According to PBE+U, NbV3O8 (niobium vanadium oxide) (Cm) has a net spin moment of 0.3 μB per atom.
According to r2SCAN, YScGaN3 (yttrium scandium gallium nitride) (Imm2) has a mean atomic volume of 12 Å³/atom.
According to PBE, PdCd3 intermetallic (Pm-3m) has a compression modulus of 83 GPa.
Measurements on Bi2Se3 (R-3m) find a hole mass of 0.25 m_e (1e+19 carriers per cm³, density-of-states, p-type, approximate). According to PBE+D3(BJ), bismuth triselenide (Pnma) (remark: doubtful) has a hole effective mass mh* harmonically averaged over directions of 0.325 m_0.
According to PBE, Hf2Ni2Sn intermetallic (P4/mbm) (+1% uniaxial strain along [001]) has an average strain perpendicular to the loading direction of -0.340 %.
According to PET-OMat-S (machine-learned potential), Fe2Co3Ni3 intermetallic (Pmmm) has a mean atomic volume of 11 Å³/atom.
At the PBEsol level, TiSiC2 (R3m) (+3.6% uniaxial strain along [0001]) shows a lattice parameter a of 3.147 Å, a unit-cell parameter c of 16.56 Å, a crystallographic density Dx of 3.506 g/cc, an average nearest-neighbor distance of 1.944 Å, a min. Ti–1NN distance of 2.002 Å and a longest Ti bond length in the first coordination shell of 2.132 Å.
According to PBEsol, NbWAl10 intermetallic (R-3) has a mean atomic volume of 16 Å³/atom.
According to SevenNet-l3i5 (machine-learned potential), Mn2BiAs (manganese bismuth arsenide) (P-6m2) has a compression modulus of 64 GPa.
At the PBE level, TaVO5 (tantalum vanadium oxide) (I4mm) (on the lattice of TaNbO5) (remark: doubtful: the gap is so narrow that the bands may be crossed or inverted) shows a calculated minimum vertical band gap of 0.022 eV.
At the PBE+D3(BJ) level, Al2SeS (P-6m2) (+3% biaxial strain in the (0001) plane) shows a hole effective mass mh* harmonically averaged over directions of 0.488 m_0, an elastic strain energy of 14.89 meV/atom and a mean in-plane stress σ∥ (positive = tensile) of 3.361 GPa.
At the SevenNet-l3i5 (machine-learned potential) level, CeFeCoGe2 (cerium iron cobalt germanide) (I-4m2) shows an E_f of -0.6 eV/atom.